* monoclinic HfO2, barium incorporated on the hafnium sublattice paired with zirconium incorporated on the hafnium sublattice, charge -1, spin 1/2, about C1 symmetry, nucleus: Hf with 7 O at 2.04 to 2.21 Å, 2.16 Å from the atom with the most spin: r²SCAN on HSE06 geometries (remark: this charge is never the stable one) net spin on the atom (in its Voronoi cell) -0.006 electrons
* interstitial H in amorphous In-Ge oxide (In:Ge = 5:1), 155-atom sample no. 3: r2SCAN (remark: a learned potential made the glass; not checked against measurements; the RPA puts such levels lower in energy) transition level below conduction band (+1/-1, between each charge's most stable site, counting only the hydride at -1) -1.29 eV, transition level below conduction band (+1/-1, between each charge's most stable site) -0.86 eV
* InP, carbon incorporated on the phosphorus sublattice paired with oxygen incorporated on the phosphorus sublattice, charge 0, Cs symmetry, local vibrational mode: the 5th highest of 6: r2SCAN (remark: the structure may be metastable in r2SCAN) harmonic wavenumber 387 cm-1, harmonic wavenumber (¹⁸O in place of ¹⁶O at the defect's O) 367 cm-1
* ordered In0.5Ga0.5As, recoiling In atom, CuAu-ordered zinc blende structure, bonded to 4 As, 144-atom cell at 0 K, kicked about 3° off [111], 2° from pointing at a bonded neighbour, on a line that passes 0.1 Å from the As atom 2.6 Å ahead, one trajectory after a recoil of 10.9 eV: r²SCAN molecular dynamics distance of the struck atom from its site (at 7.85 fs) 0.33 Å, distance of the struck atom from its site (at 10.57 fs) 0.44 Å, distance of the struck atom from its site (at 16.37 fs) 0.66 Å, distance of the struck atom from its site (at 23.47 fs) 0.87 Å, distance of the struck atom from its site (at 34.03 fs) 1.02 Å, distance of the struck atom from its site (at 49.33 fs) 1.08 Å
* a-InGaO (In:Ga = 1:2), O atom (bonded to 3 Ga at 1.85 to 1.94 Å), defect-free, quenched sample 7: LAK on r²SCAN geometries (remark: such values missed their lab check; a learned potential made the glass) quadrupole coupling C_Q of ¹⁷O 5.83 MHz
* cation-deficient rocksalt ZnO with 2.08% Zr and 2.08% compensating vacancies on the cation sublattice, stress-free, one quasi-random Zn46ZrO48 cell: HSE06 on r²SCAN+rVV10 geometries (remark: the same calculation in r2SCAN+rVV10 missed its lab check) energy relative to the wurtzite phase 217.8 meV per formula unit
* (101)-oriented alpha-cristobalite SiO2 with 4.9 Q3 Si-OH surface sites per nm², band of the O-H stretch of weakly hydrogen-bonded OH bonded to Si (4 modes per cell) at the reacting site before the step O-MoOCl3* + NH3 → O-MoOCl2(NH2)* + HCl (earlier: MoOCl4 binds at O-H and loses Cl as HCl), 1.6 nm² cell: rev-vdW-DF2 (remark: not checked against measurements) infrared intensity (per cell, field normal to the surface) 110 km/mol
* reaction Ti(N(CH3)2)4(g) + 9/4 [AlH(CH3)2]2(g) → Al3Ti(s) + 3/2 Al(CH3)3(g) + 4 CH3NCH2(g) + 2 H2(g) + 9/2 CH4(g): ωB97M-V with measured sublimation enthalpies and rev-vdW-DF2's formation energy of the solid (remark: this method missed its lab check) reaction enthalpy at 298 K 2.70 eV
* interstitial hydrogen in amorphous indium tin zinc oxide (In:Sn:Zn = 1:1:1), Fermi level at the conduction band minimum, against ½H2: DD-PBE0 (remark: a learned potential made the glass; not checked against measurements) standard deviation over sites of the formation energy (charge +1) 0.19 eV, standard deviation over sites of the formation energy (charge -1, counting only the hydride at -1) 0.54 eV
* HfSiO4 (I41/amd), B on Si's site next to Y on Hf's site, charge -1, spin 1/2, about Cs symmetry: DD-PBE0 on HSE06 geometries net spin on all the B atoms -0.01 electrons, net spin on all the Hf atoms 0.00 electrons, net spin on all the O atoms 1.00 electrons, net spin on all the Si atoms 0.00 electrons, net spin on all the Y atoms 0.01 electrons
* bare rutile SnO2(110), etch step PF3(g) → F (on 1 Sn) + PF2 (on 1 O and 1 Sn) (PF3 breaking its P-F bond), 1.29 nm² cell: r²SCAN+rVV10 (remark: not checked against measurements; sensitive to the slab's thickness) adsorption energy before reaction (negative if bound) -0.77 eV, reaction energy (from the separated reactants to the product) -2.06 eV
* InGaZnO4 (P2/m), Mg on Zn's site next to N on O's site, with its cations ordered, on the O site with 2 Ga + 2 Zn neighbours at a mean 1.99 Å, net spin 2 μB at charge +3 and 1 μB at charge +2, in a metastable form at charge +3: HISS (remark: one charge is never the lowest (negative U); the pair isn't bound at some charges; such values missed their lab check) relaxation energy (charge +3, from the geometry of charge +2) 1.55 eV, Huang Rhys factor (charge +3, from the geometry of charge +2) 45, effective phonon energy (charge +3, along the +3/+2 configuration coordinate) 31 meV, relaxation energy (charge +2, from the geometry of charge +3) 1.70 eV, Huang Rhys factor (charge +2, from the geometry of charge +3) 47, effective phonon energy (charge +2, along the +3/+2 configuration coordinate) 33 meV
* hydroxylated hexagonal La2O3(0001) (10.0 OH/nm²), C atom (bonded to O and 2 C, and to O of the surface) of intact adsorbed hexafluoroacetylacetone (enol), coverage 0.83 per nm²: HSE06 ΔSCF on r²SCAN+rVV10 geometries (remark: not checked against measurements; one of several forms of this termination; the surface is metastable, as it has a lower form; a bond of the surface opens; a little less sure, as it converged slowly) core-level C 1s binding-energy shift (relative to C bonded to O and 2 C in gaseous Hhfac, 1.23, 1.43 and 1.54 Å from its heavy neighbours) -2.55 eV
* Ti diffusion along the (10-13)[1-210] symmetric tilt grain boundary in hcp Ru: r2SCAN (remark: this method missed its lab check) segregation energy from its most stable site in bulk Ru (negative if bound) -0.43 eV
* amorphous In-Ga-Zn-O (In:Ga:Zn = 1:4:1), metal with a share of the trapped electrons at an O vacancy (charge 0): r2SCAN (remark: such values missed their lab check; a learned potential made the glass; some sites include a lasting rearrangement of the glass) size of the quadrupole coupling C_Q of ⁶⁷Zn (mean over 4 sites where that is Zn) 26.3 MHz, size of the quadrupole coupling C_Q of ⁶⁷Zn (lowest of 4 sites where that is Zn) 14.3 MHz, size of the quadrupole coupling C_Q of ⁶⁷Zn (highest of 4 sites where that is Zn) 43.2 MHz, scatter (1σ) of the size of the quadrupole coupling C_Q of ⁶⁷Zn (over 4 sites where that is Zn) 14.3 MHz, size of the quadrupole coupling C_Q of ⁷¹Ga (mean over 44 sites where that is Ga) 20.9 MHz, size of the quadrupole coupling C_Q of ⁷¹Ga (lowest of 44 sites where that is Ga) 6.1 MHz
* otherwise Cl-passivated Si(001)-(2 × 1) surface, reaction GeH3SiH3(g) → GeH2SiH3* + H* (dissociative adsorption) at the two atoms of one dimer (bare Si and bare Si), 2.36 nm² cell: transition-state theory on rev-vdW-DF2//r²SCAN+rVV10 (remark: r2SCAN+rVV10 missed its lab check on barriers) log10 of the rate of crossing the barrier in s⁻¹ (from the gas at 1 Torr, per free site, 400 °C) 4.4, log10 of the rate of crossing the barrier in s⁻¹ (from the gas at 1 Torr, per free site, 600 °C) 3.8, log10 of the rate of crossing the barrier in s⁻¹ (from the gas at 1 Torr, per free site, 800 °C) 3.4, log10 of the rate of crossing the barrier in s⁻¹ (from the gas at 1 Torr, per free site, 1000 °C) 3.2, log10 of the rate constant of crossing the barrier in s⁻¹ (from the adsorbed state, 400 °C) 10.0, log10 of the rate constant of crossing the barrier in s⁻¹ (from the adsorbed state, 600 °C) 10.5